[transition-state theory on ωB97M-V//r2SCAN+rVV10] dried amorphous SiO₂ surface exposing strained Si sites (free OH density 1.4 nm⁻²), reaction SiHCl3 → SiCl3* + H*, at a gas pressure of 10 Pa, in a 1.45 nm² simulation cell (remark: r2SCAN+rVV10 missed its lab check on sticking probabilities; one patch of a glass that a learned potential made; the slab has a lower form): Arrhenius Ea of the reaction from the adsorbed state at 250 °C = 0.77 eV, log10[k(250 °C)/s⁻¹] for the adsorbed precursor state reacting = 4.2, log10 of the reverse rate constant in s⁻¹ at 250 °C = -4.4, log10(forward TOF / s⁻¹) at 250 °C, without the back reaction = -2.5
[transition-state theory on optB88-vdW//r2SCAN+rVV10] amorphous Si₃N₄ surface with 4.3 NH₂ nm⁻² and 4.3 NH nm⁻², reaction N-H* + MoCl5 → N-MoCl4* + HCl at a full inhibitor layer of 1,2,4-triazole (bound by triazole + NH2* → C2H2N3* + NH3; 3.4 per nm²), less one molecule per cell,, at a gas pressure of 10 Pa, in a 1.16 nm² simulation cell (remark: not checked against measurements; an unconfirmed saddle; its edge-sharing tetrahedra may be unusually reactive; one patch of a glass that a learned potential made; the slab has a lower form; with estimated vibrations): Arrhenius Ea of the reaction from the adsorbed state at 400 °C = 1.48 eV, log10[k(400 °C)/s⁻¹] for the adsorbed precursor state reacting = 2.2, log10 of the reverse rate constant in s⁻¹ at 400 °C = 10.9, log10 of the reactive sticking probability at 400 °C = -3.8